According to hybrid DFT (HSE06), a Cr1 Mo2 W1(110) slab (P4mm) (4.3-Å-thick slab) (remark: doubtful: it includes the strain energy of another functional's geometry) has a surface energy of 3.29 J/m2.
At the DFT (r2SCAN) level, the (001) surface of BiGaO3 (Pcca) (5.0 Å film) shows a theoretical minimum direct energy gap of 2.690 eV.
At the r2SCAN-L level, the point defect H<sub>i</sub> (q = 0) in Al1 La2 Pd3 Si4 (P-4m2) (40-atom supercell, elemental reference states) (remark: doubtful: it includes the strain energy of another functional's geometry) shows a formation energy of 0.54 eV.
According to DFT (PBEsol), the point defect Si<sub>i</sub> (q = 0) in Pd1 Si2 Zr2 (P4/mbm) (40-atom supercell, elemental reference states) has a formation energy of 0.98 eV.
At the vdW-DF-C09 level, Ta substituting for Nb (8-fold site) in Nb6Si5 (C2/c) (1 in 24) shows a density of states within about 0.4 eV of the Fermi energy of 0.538 states/eV per atom.
At the DFT (r2SCAN) level, the (11-20) face of hematite (ferric oxide) (7.0-Å-thick slab) shows a net magnetic moment μ of 1.73 Bohr magnetons per atom.
At the DFT (PBEsol) level, a Co2 Hf3 Si4(110) slab (C2/m) (3.6-Å-thick slab) shows an electron work function of 3.97 eV.
According to AK13, the point defect Ca<sub>Sc</sub> (site 2 of 2) in ordered Sc<sub>0.5</sub>In<sub>0.25</sub>Al<sub>0.25</sub>N (P4mm) (substitution level 1/8) (remark: doubtful: the moment doesn't fit the electron count, so bands are partly filled on this k-mesh) has a theoretical width of the largest electronic gap close to E<sub>F</sub> of 1.347 eV and a theoretical energy gap between occupied and unoccupied states of 0.000 eV.
According to hybrid DFT (HSE06), the (100) surface of Li2MnTeO6 (C2) (4.7 Å film) has an avg. NN distance r<sub>NN</sub> of 1.829 Å, a film thickness measured between the outermost atomic centers of 3.818 Å and a shortest interatomic contact of 1.660 Å.
According to hybrid DFT (HSE06), O6 Pr1 Sb1 Sr2 (P2<sub>1</sub>/c) (remark: doubtful) has a theoretical width of the largest electronic gap close to E<sub>F</sub> of 4.171 eV.
At the DFT (r2SCAN) level, the point defect In<sub>i</sub> (q = 0) in In2 P1 Sr8 (P-1) (calculated in a cell of 33 atoms) shows a density of states within about 0.4 eV of the Fermi energy of 0.771 states/eV per atom.
According to rVV10, B3 Ga1 N2 P2 (Cm) has a density of states within about 0.4 eV of the Fermi energy of 0.110 states/eV per atom.
According to HSEsol, a sheet of Mg1 O4 Sn3 (remark: doubtful) has an ionization energy of 3.76 eV.
According to EV93, an I1 Mg1 Sb1 Se2(010) slab (C2/m) (8.1-Å-thick slab) has a theoretical band-gap energy of 1.81 eV.
At the rVV10 level, a sheet of C2N2H5Cl (Cmc21) (1 layer) (remark: doubtful) shows an electron affinity (EA) of 2.55 eV.
According to DFT (r2SCAN), a Ca1 Ga2 Pt2(100) slab (P4/nmm) (4.1-Å-thick slab) has an avg. NN distance r<sub>NN</sub> of 2.551 Å, a film thickness measured between the outermost atomic centers of 2.745 Å and a shortest interatomic contact of 2.459 Å.
According to DFT (PBEsol), LuSc5IrO12 (P1) has a G<sub>VRH</sub> of 74.45 GPa, a Young's modulus E in the Hill approximation of 194.9 GPa, a largest normal-mode wavenumber at the simulation cell's Brillouin-zone center of 736.1 cm-1, a maximum local spin moment of 1.249 μ_B, an energy of mixing ΔE<sub>mix</sub> (reference states: Sc<sub>6</sub>IrO<sub>12</sub> and Lu<sub>6</sub>IrO<sub>12</sub>, both in space group R-3) of 2.902 meV/atom and a polycrystalline Poisson's ratio ν (Hill average) of 0.309.
At the CHGNet 0.3.0 (machine-learned potential) level, a gallium tantalate(110) slab (C2/m) (7.2-Å-thick slab) shows a surface energy of 0.47 J/m2.
At the r2SCAN+SOC level, a Ba1 La2 Pt1(11-20) slab (R-3m) (8.4-Å-thick slab) shows a surface energy of 0.71 J/m2.
According to hybrid DFT (HSE06), an In2 Rh1(101) slab (I4/mcm) (6.4-Å-thick slab) (remark: doubtful: it includes the strain energy of another functional's geometry) has a surface energy of 0.89 J/m2.
According to SCAN+rVV10, the (001) surface of YInGaN3 (P21) (10.6 Å film) has an electron affinity (EA) of 2.33 eV.
At the hybrid DFT (HSE06) level, the point defect V<sub>Sn</sub> (q = 0) in Mo1 Nb5 Sn2 (P-4m2) (calculated in a cell of 32 atoms) shows a density of states within about 0.4 eV of the Fermi energy of 0.766 states/eV per atom.
According to DFT (PBEsol), a C1 N2 V1 Zr2(010) slab (Imm2) (6.7-Å-thick slab) has an electron work function of 3.09 eV.
At the DFT (PBEsol) level, an In1 Ni1 Y2(110) slab (P4/mmm) (4.8-Å-thick slab) shows a surface energy of 0.98 J/m2.